| compound | space group | system | method | remark | surface energy [J/m²] |
|---|---|---|---|---|---|
| Ti6Al2C | Fm-3m | (111) surface, 18.9 Å film | DFT-HSE06 | doubtful: it includes the strain energy of another functional's geometry | 1.82 |
| (010) ZrPt6Zn5 surface | Cmmm | film 12.0 angstroms in thickness | DFT-r2SCAN | - | 1.77 |